{"formula": "C6Al2Cl10N2Te4", "sg": "P-1", "xc": "DFT (LDA)", "calculated smallest valence-to-conduction band gap at the same k-point [eV]": 0.636}
{"formula": "TaSiP", "sg": "P4/nmm", "xc": "SCAN", "cell volume per atom [A^3/atom]": 14.9}
{"formula": "TaVP2O10", "sg": "P4mm", "xc": "N12", "cell volume per atom [A^3/atom]": 11.6}
{"formula": "Bi3SbV4O16", "sg": "P2", "case": "(100) in-plane biaxial strain of -0.8%", "xc": "PET-OMat-S (machine-learned potential)", "cell volume per atom [A^3/atom]": 13.7}